Simulation summary

Formula & Space group & Theory & Cell volume per atom [Å3/atom] \\
\hline
VCrB2 & Amm2 & r2SCAN & 8.6 \\
monoclinic WSnS4 (tungsten tin sulfide) & Cm & rev-vdW-DF2 & 20.7 \\